{"compound": "ordered Ga0.5Al0.5P", "space_group": "Cm", "method": "the RPA on the rivals' mixture (on r2SCAN's orbitals)", "ΔE_RPA relative to the competing phase mixture [meV per atom]": 179}
{"compound": "intermetallic Au5Sn", "space_group": "R32", "method": "the RPA on the rivals' mixture (on r2SCAN's orbitals)", "ΔE_RPA relative to the competing phase mixture [meV per atom]": -6}